When indium tin telluride (InSnTe2) in R-3m is calculated with r2SCAN+rVV10, the 5s orbital population per Te atom (occupied states) is 1.7, the tellurium 5s band centre (filled states only, Fermi level at zero) is -11.52 eV, the 5p orbital population per Te atom (occupied states) is 4.3 and the tellurium 5p band centre (filled states only, Fermi level at zero) is -3.10 eV.
When cobalt manganese oxide (CoMn3O8) in P63mc is calculated with r2SCAN+U, the 3d orbital population per Co atom (occupied states) is 6.9, the occupied Co 3d band center relative to the valence band maximum is -3.71 eV, the 3d orbital population per Mn atom (occupied states) is 4.8, the occupied Mn 3d band center relative to the valence band maximum is -4.14 eV, the 2p orbital population per O atom (occupied states) is 4.8 and the occupied O 2p band center relative to the valence band maximum is -3.28 eV.
We ran r²SCAN on intermetallic ScZrCoNi in F-43m and found that its 3d orbital population per Ni atom (occupied states) is 8.8 and its nickel 3d band centre (filled states only, Fermi level at zero) is -2.53 eV.
We ran r2SCAN+rVV10 on Ag2Te2Se3 in P-1 and found that its 4p orbital population per Se atom (occupied states) is 4.5 and its selenium 4p band centre (filled states only, Fermi level at zero) is -3.58 eV.
We ran r2SCAN+U on KV(SO4)2 in R-3 and found that its 2p orbital population per O atom (occupied states) is 4.9 and its occupied O 2p band center relative to the valence band maximum is -4.18 eV.
We ran r²SCAN on Ho2Te4O11 in C2/c and found that its 2p orbital population per O atom (occupied states) is 5.0 and its occupied O 2p band center relative to the valence band maximum is -2.66 eV.
When tantalum niobium carbide (TaNb2C3) in C2/m is calculated with r²SCAN, the 5d orbital population per Ta atom (occupied states) is 3.6, the 4d orbital population per Nb atom (occupied states) is 3.9, the 2p orbital population per C atom (occupied states) is 3.3 and the carbon 2p band centre (filled states only, Fermi level at zero) is -4.69 eV.
We ran r²SCAN on Sc6RuBi2 in P-62m and found that its 3d orbital population per Sc atom (occupied states) is 1.8, its scandium 3d band centre (filled states only, Fermi level at zero) is -1.65 eV, its 4d orbital population per Ru atom (occupied states) is 7.5, its ruthenium 4d band centre (filled states only, Fermi level at zero) is -2.43 eV, its 6s orbital population per Bi atom (occupied states) is 1.7 and its bismuth 6s band centre (filled states only, Fermi level at zero) is -11.58 eV.
When InCrTeO6 in P-31c is calculated with r2SCAN+U, the 5s orbital population per Te atom (occupied states) is 0.7, the occupied Te 5s band center relative to the valence band maximum is -10.18 eV, the 5p orbital population per Te atom (occupied states) is 1.2, the occupied Te 5p band center relative to the valence band maximum is -6.24 eV, the 2p orbital population per O atom (occupied states) is 5.0 and the occupied O 2p band center relative to the valence band maximum is -3.44 eV.
When Ba6IrPdAu2 in R3 is calculated with r²SCAN, the 5p orbital population per Ba atom (occupied states) is 6.0, the barium 5p band centre (filled states only, Fermi level at zero) is -14.05 eV, the 5d orbital population per Ir atom (occupied states) is 8.9, the iridium 5d band centre (filled states only, Fermi level at zero) is -1.72 eV, the 4d orbital population per Pd atom (occupied states) is 9.7 and the palladium 4d band centre (filled states only, Fermi level at zero) is -2.53 eV.
When intermetallic Ti3PdPt2 in Cmmm is calculated with r²SCAN, the 3d orbital population per Ti atom (occupied states) is 2.8, the titanium 3d band centre (filled states only, Fermi level at zero) is -2.05 eV, the 4d orbital population per Pd atom (occupied states) is 9.2, the palladium 4d band centre (filled states only, Fermi level at zero) is -3.94 eV, the 5d orbital population per Pt atom (occupied states) is 8.9 and the platinum 5d band centre (filled states only, Fermi level at zero) is -4.15 eV.
We ran r2SCAN+rVV10 on C14H21NO3 in P21 and found that its 2p orbital population per C atom (occupied states) is 2.8, its occupied C 2p band center relative to the valence band maximum is -4.72 eV, its 1s orbital population per H atom (occupied states) is 0.7, its occupied H 1s band center relative to the valence band maximum is -5.30 eV, its 2p orbital population per O atom (occupied states) is 4.6 and its occupied O 2p band center relative to the valence band maximum is -3.26 eV.
When Nb4SnC2Se in P-6m2 is calculated with r²SCAN, the 4d orbital population per Nb atom (occupied states) is 4.1, the niobium 4d band centre (filled states only, Fermi level at zero) is -3.62 eV, the 5s orbital population per Sn atom (occupied states) is 1.4, the tin 5s band centre (filled states only, Fermi level at zero) is -7.97 eV, the 5p orbital population per Sn atom (occupied states) is 2.7 and the tin 5p band centre (filled states only, Fermi level at zero) is -3.50 eV.
When intermetallic ZrPd2Bi in P4/mmm is calculated with r²SCAN, the 6p orbital population per Bi atom (occupied states) is 3.3 and the bismuth 6p band centre (filled states only, Fermi level at zero) is -3.57 eV.
When thallium aluminum iridium oxide (TlAlIrO6) in P-31c is calculated with r²SCAN, the 5d orbital population per Ir atom (occupied states) is 6.1, the occupied Ir 5d band center relative to the valence band maximum is -4.89 eV, the 2p orbital population per O atom (occupied states) is 4.9 and the occupied O 2p band center relative to the valence band maximum is -3.34 eV.
We ran r²SCAN on hafnium cobalt silicide (Hf2Co3Si4) in Pbcn and found that its 5d orbital population per Hf atom (occupied states) is 3.3, its hafnium 5d band centre (filled states only, Fermi level at zero) is -3.10 eV, its 3d orbital population per Co atom (occupied states) is 8.0, its cobalt 3d band centre (filled states only, Fermi level at zero) is -2.09 eV, its 3p orbital population per Si atom (occupied states) is 2.9 and its silicon 3p band centre (filled states only, Fermi level at zero) is -4.37 eV.
We ran r²SCAN on intermetallic YScPdCu in Amm2 and found that its 4d orbital population per Y atom (occupied states) is 2.2, its yttrium 4d band centre (filled states only, Fermi level at zero) is -2.19 eV, its 3d orbital population per Sc atom (occupied states) is 1.7, its scandium 3d band centre (filled states only, Fermi level at zero) is -1.81 eV, its 4d orbital population per Pd atom (occupied states) is 9.3 and its palladium 4d band centre (filled states only, Fermi level at zero) is -3.65 eV.
When barium iron silver phosphide (BaFeAgP) in P4/nmm is calculated with r²SCAN, the 5p orbital population per Ba atom (occupied states) is 6.0, the barium 5p band centre (filled states only, Fermi level at zero) is -14.24 eV, the 3d orbital population per Fe atom (occupied states) is 6.8, the iron 3d band centre (filled states only, Fermi level at zero) is -2.90 eV, the 4d orbital population per Ag atom (occupied states) is 9.9 and the silver 4d band centre (filled states only, Fermi level at zero) is -4.86 eV.
When TaNb3W4 in Pmmm is calculated with r²SCAN, the 5d orbital population per Ta atom (occupied states) is 4.0, the tantalum 5d band centre (filled states only, Fermi level at zero) is -2.12 eV, the 4d orbital population per Nb atom (occupied states) is 4.3, the niobium 4d band centre (filled states only, Fermi level at zero) is -2.11 eV, the 5d orbital population per W atom (occupied states) is 4.9 and the tungsten 5d band centre (filled states only, Fermi level at zero) is -1.98 eV.
We ran r²SCAN on dysprosium nickel antimonide (DyNiSb2) in P4/nmm and found that its 5p orbital population per Sb atom (occupied states) is 3.5 and its antimony 5p band centre (filled states only, Fermi level at zero) is -3.40 eV.
When silver manganese chromium sulfide (AgMnCrS4) in Imma is calculated with r²SCAN, the 4d orbital population per Ag atom (occupied states) is 9.7, the silver 4d band centre (filled states only, Fermi level at zero) is -3.88 eV, the 3d orbital population per Mn atom (occupied states) is 5.2, the manganese 3d band centre (filled states only, Fermi level at zero) is -3.80 eV, the 3d orbital population per Cr atom (occupied states) is 4.7 and the chromium 3d band centre (filled states only, Fermi level at zero) is -2.43 eV.
When ordered Hg0.5Zn0.5Te in Pmc21 is calculated with r2SCAN+rVV10, the 5d orbital population per Hg atom (occupied states) is 10, the occupied Hg 5d band center relative to the valence band maximum is -7.05 eV, the 3d orbital population per Zn atom (occupied states) is 10, the occupied Zn 3d band center relative to the valence band maximum is -7.16 eV, the 5s orbital population per Te atom (occupied states) is 1.9 and the occupied Te 5s band center relative to the valence band maximum is -11.36 eV.
When strontium aluminum telluride (Sr2AlTe4) in P21/m is calculated with r2SCAN+rVV10, the 3p orbital population per Al atom (occupied states) is 2.0, the 5s orbital population per Te atom (occupied states) is 1.8, the tellurium 5s band centre (filled states only, Fermi level at zero) is -11.14 eV, the 5p orbital population per Te atom (occupied states) is 4.8 and the tellurium 5p band centre (filled states only, Fermi level at zero) is -2.55 eV.
We ran r²SCAN on strontium lanthanum gallium oxide (SrLaGaO4) in I4mm and found that its 4p orbital population per Ga atom (occupied states) is 0.7, its occupied Ga 4p band center relative to the valence band maximum is -3.25 eV, its 2p orbital population per O atom (occupied states) is 5.0 and its occupied O 2p band center relative to the valence band maximum is -1.46 eV.
We ran r2SCAN+rVV10 on Y8CAs3Te4 in R-3m and found that its 4d orbital population per Y atom (occupied states) is 2.0, its 2p orbital population per C atom (occupied states) is 3.4, its carbon 2p band centre (filled states only, Fermi level at zero) is -2.28 eV, its 4s orbital population per As atom (occupied states) is 1.5, its arsenic 4s band centre (filled states only, Fermi level at zero) is -11.30 eV and its 4p orbital population per As atom (occupied states) is 3.9.
When Co5Si2B in I4/mcm is calculated with r²SCAN, the 3d orbital population per Co atom (occupied states) is 7.9, the cobalt 3d band centre (filled states only, Fermi level at zero) is -2.72 eV, the 3p orbital population per Si atom (occupied states) is 3.0, the silicon 3p band centre (filled states only, Fermi level at zero) is -5.11 eV, the 2p orbital population per B atom (occupied states) is 2.7 and the boron 2p band centre (filled states only, Fermi level at zero) is -5.31 eV.
When intermetallic Ga17Al12 in I-43m is calculated with r²SCAN, the 4s orbital population per Ga atom (occupied states) is 1.2, the gallium 4s band centre (filled states only, Fermi level at zero) is -5.31 eV, the 4p orbital population per Ga atom (occupied states) is 1.9, the gallium 4p band centre (filled states only, Fermi level at zero) is -4.27 eV, the 3p orbital population per Al atom (occupied states) is 2.0 and the aluminum 3p band centre (filled states only, Fermi level at zero) is -4.60 eV.
We ran r²SCAN on SrSi7P10 in P1 and found that its 3p orbital population per Si atom (occupied states) is 2.5, its 3p orbital population per P atom (occupied states) is 3.8 and its occupied P 3p band center relative to the valence band maximum is -3.26 eV.
We ran r2SCAN+rVV10 on rubidium cobalt chromium telluride (RbCoCrTe3) in P21/m and found that its 5s orbital population per Te atom (occupied states) is 1.8, its tellurium 5s band centre (filled states only, Fermi level at zero) is -11.13 eV, its 5p orbital population per Te atom (occupied states) is 4.6 and its tellurium 5p band centre (filled states only, Fermi level at zero) is -2.68 eV.
We ran r²SCAN on intermetallic Pt9AgGa2 in P4/mmm and found that its 4p orbital population per Ga atom (occupied states) is 2.1 and its gallium 4p band centre (filled states only, Fermi level at zero) is -5.04 eV.
We ran r²SCAN on samarium oxide (Sm2O3) in P-3m1 and found that its 5d orbital population per Sm atom (occupied states) is 1.3, its occupied Sm 5d band center relative to the valence band maximum is -2.17 eV, its 2p orbital population per O atom (occupied states) is 4.9 and its occupied O 2p band center relative to the valence band maximum is -1.51 eV.
When Ba2CePoO6 in R-3 is calculated with r²SCAN, the 6p orbital population per Po atom (occupied states) is 1.7, the occupied Po 6p band center relative to the valence band maximum is -4.90 eV, the 2p orbital population per O atom (occupied states) is 5.0 and the occupied O 2p band center relative to the valence band maximum is -2.60 eV.